Crystal, Symmetry, System, Theory, Result
monoclinic disodium cyanamide(010) slab, C2/m, film thickness 9.9 Å, r²SCAN, surface formation energy 0.35 J/m²
trigonal Co7Rh2Ru3, P3m1, "Ag(Ru) (site 1 of 3), doped with 11.1% silver", HSE, electronic density of states near the Fermi level (within about 0.4 eV) 0.417 states/eV per atom; spin polarization ratio near the Fermi energy -0.68 %; total spin magnetic moment of the cell 52.92 μ_B; largest local magnetic moment (spin contribution) 2.370 μ_B